RPBE on r²SCAN+rVV10 geometries gives one Ir atom on unsupported monolayer h-BN with a hole formed by removing one N and its three neighbours, its 6 rim atoms replaced with O (remark: not checked against measurements; assumes that the spin changes freely) a penetration barrier through the sheet from the landing site of 1.09 eV.

rev-vdW-DF2 on r²SCAN+rVV10 geometries gives one Sb atom on free-standing monolayer 1H-MoS2 with two neighbouring S vacancies in the upper face (remark: not checked against measurements) an activation energy for passing through the sheet from above, starting from the landing site of 6.29 eV and a permeation barrier through the sheet from the lower side, relative to the adsorption site where the atom lands of 3.67 eV.

r²SCAN+rVV10 predicts that isolated Hf atom on a suspended pristine 1H-WSe₂ monolayer (remark: not checked against measurements; a trap on the path costs more to leave; the highest hop lies on one face, not in the crossing; assumes that the spin changes freely) has a penetration barrier through the sheet from the landing site of 0.42 eV.

RPBE on r²SCAN+rVV10 geometries predicts that one Al atom on free-standing monolayer 1H-MoS2 with a 21.8° tilt boundary of pentagons and heptagons, with S-S bonds (remark: not checked against measurements; a trap on the path costs more to leave; the highest hop lies on one face, not in the crossing; leaving the opening costs more) has a penetration barrier through the sheet from the landing site of 0.30 eV.

RPBE on r²SCAN+rVV10 geometries predicts that single V atom on freestanding 1H-phase WS₂ monolayer with two S vacancies on opposite faces at nearest sites (remark: not checked against measurements) has a penetration barrier through the sheet from the landing site of 3.33 eV.

rev-vdW-DF2 on r²SCAN+rVV10 geometries predicts that isolated Ga atom on a suspended pristine 1H-WSe₂ monolayer (remark: not checked against measurements) has a penetration barrier through the sheet from the landing site of 3.72 eV.

RPBE on r²SCAN+rVV10 geometries gives one Bi atom on free-standing monolayer 1H-WSe2 with two neighbouring empty Se columns (remark: not checked against measurements; leaving the opening costs more) a penetration barrier through the sheet from the landing site of 2.70 eV.

RPBE on r²SCAN+rVV10 geometries gives free-standing defect-free H-phase WSe₂ monolayer with one Au adatom, at 2% biaxial tensile strain (remark: not checked against measurements) a penetration barrier through the sheet from the landing site of 3.84 eV.